Simulation summary

Calculations on a-InGaZnO (In:Ga:Zn = 1:2:1) with one O atom replaced by Cl with HSE06 (relaxed in HSE06) (remark: a learned potential made the glass; not checked against measurements; the sites that gave a value needn't be typical) yield a standard deviation over sites of the Fermi level, counted upwards from the conduction band minimum, at which the ion takes two electrons and parts into a neutral O vacancy and a distant ion (charge +1) of 0.39 eV.